clean Ta(110), ordered monolayer of the phosphonic acid C2H7O3P (R-PO(OH)2 → RPO3H* + ½ H2, R = ethyl), 5.21 molecules per square nanometre, with 2 in the computational cell by r²SCAN+rVV10 on rev-vdW-DF2 geometries (remark: not checked against measurements) => reaction energy per molecule relative to the uncoated surface and gas-phase molecules (negative = favorable) -3.29 eV, work function of the bare surface 5.00 eV
MgAl2O4 (amorphous), reaction Mg-O + HF → Mg-F + H-O of one molecule with one Mg-O bond, at the bond with the most stable TS found by rev-vdW-DF2 on r²SCAN+rVV10 geometries (remark: barely checked against measurements; a learned potential made the glass; probably about 0.2 eV too low, to judge by coupled cluster on molecules; the search is unsure in glasses with a metal; the molecule may have easier ways to react; the attacked bond doesn't fully break; includes the molecule's move from another atom, where it may react more easily) => reaction barrier measured from the molecule's most stable state beside the bond 0.12 eV
monoclinic HfO2 in P2_1/c, H_i–O_i complex, spin-polarized, total moment 1 μB at charge state -2 and 0 μB at charge state -3, not the lowest-energy structure but a metastable one at charge state -3 by DD-r²SCAN (remark: one charge is never the lowest (negative U); the pair isn't bound at some charges; the carrier changes its orbital on the way; one vibration describes it poorly; the host also self-traps holes; such barriers missed their lab check, and real ones can be far lower) => classical hole trapping barrier from configuration-coordinate potential energy curves, defect charge -3 before capture 0.96 eV
amorphous indium gallium zinc oxide with an atomic ratio of In:Ga:Zn = 2:1:2, In atom (bonded to 6 O; 3.95 Å from the defect) at two interstitial H from a split H2 (charge 0; as one H on metal and a hydroxyl; the metals nearest to either H are Zn at 1.6 Å, In at 2.7 Å, In at 2.8 Å, Zn at 2.8 Å and In at 3.1 Å) by r2SCAN (remark: such values missed their lab check, which had only other elements; a learned potential made the glass) => ¹¹⁵In quadrupolar coupling constant C_Q 169 MHz, η (EFG) 0.73